Calculations on an isolated pair of neutral C and Cu atoms (lowest electronic state found, spin-unrestricted) with scalar-relativistic r2SCAN yield a net number of unpaired electrons at 0.125 Å of 1, a net number of unpaired electrons at 0.15 Å of 1, a net number of unpaired electrons at 0.2 Å of 1, a net number of unpaired electrons at 0.25 Å of 1, a net number of unpaired electrons at 0.3 Å of 1 and a net number of unpaired electrons at 0.35 Å of 1. With scalar-relativistic MP2, we obtain for a single gas-phase pair of neutral Al and Co atoms (lowest-lying state found, unrestricted orbitals) (remark: unlike r2SCAN's) a net number of unpaired electrons at 1 Å of 2, a net number of unpaired electrons at 1.4 Å of 0.00, a net number of unpaired electrons at 1.5 Å of 0.00 and a net number of unpaired electrons at 1.6 Å of 0.00. Calculations on a single gas-phase pair of neutral He and Sr atoms (lowest-lying state found, unrestricted orbitals) with scalar-relativistic ωB97M-V (remark: unlike r2SCAN's) yield a net number of unpaired electrons at 0.07 Å of 2, a net number of unpaired electrons at 0.1 Å of 0.00, a net number of unpaired electrons at 0.125 Å of 0.00, a net number of unpaired electrons at 0.15 Å of 0.00, a net number of unpaired electrons at 0.4 Å of 0.00 and a net number of unpaired electrons at 0.45 Å of 0.00. With scalar-relativistic ωB97M-V, we obtain for a single gas-phase pair of neutral Ta and Tl atoms (lowest-lying state found, unrestricted orbitals) (remark: unlike r2SCAN's) a net number of unpaired electrons at 1.8 Å of 2, a net number of unpaired electrons at 2 Å of 0.00, a net number of unpaired electrons at 2.2 Å of 4 and a net number of unpaired electrons at 2.4 Å of 4. With scalar-relativistic r2SCAN, we obtain for a single gas-phase pair of neutral H and Se atoms (lowest-lying state found, unrestricted orbitals) a net number of unpaired electrons at 1.2 Å of 1. Calculations on an isolated pair of neutral Kr and Cd atoms (lowest electronic state found, spin-unrestricted) with scalar-relativistic PBE0 (remark: unlike r2SCAN's) yield a net number of unpaired electrons at 0.45 Å of 2, a net number of unpaired electrons at 0.6 Å of 0.00 and a net number of unpaired electrons at 0.7 Å of 0.00. With scalar-relativistic r2SCAN, we obtain for a single gas-phase pair of neutral Cl and Ga atoms (lowest-lying state found, unrestricted orbitals) a net number of unpaired electrons at 0.5 Å of 2, a net number of unpaired electrons at 0.6 Å of 2, a net number of unpaired electrons at 0.7 Å of 0.00, a net number of unpaired electrons at 0.8 Å of 0.00, a net number of unpaired electrons at 0.9 Å of 0.00 and a net number of unpaired electrons at 1 Å of 0.00. With scalar-relativistic PBE0, we obtain for a single gas-phase pair of neutral B and Y atoms (lowest-lying state found, unrestricted orbitals) (remark: unlike r2SCAN's) a net number of unpaired electrons at 1.8 Å of 4.